Calculated properties

We ran r2SCAN meta-GGA on GB diffusion of Cl in the Σ5 (210)[001] symmetric tilt GB of fcc Ir (remark: this method missed its lab check) and found that its migration energy of the Cl–vacancy pair on Ir sites along [001] is 2.11 eV, its migration energy of the Cl–vacancy pair on Ir sites along [1-20] is 2.63 eV, its Cl interstitial(cy) migration barrier along [001] is 0.88 eV and its Cl interstitial(cy) migration barrier along [1-20] is 1.44 eV.